DFT results

HfPtS4 (P2/m), +1.5% biaxial strain in the (100) plane, other dimensions held; PBE+D3(BJ) (remark: without LO-TO splitting); highest Γ-point phonon frequency: 338 1/cm